DFT results

CHGNet 0.3.0+D3(BJ) (machine-learned potential) run on Mg₂ZnO₃ (Immm, orthorhombic), biaxially strained by +1.5% in the (001) plane finished: ΔE vs. the undeformed cell = 3.767 meV per atom, average of the two in-plane principal stresses (tension taken as positive) = 4.245 GPa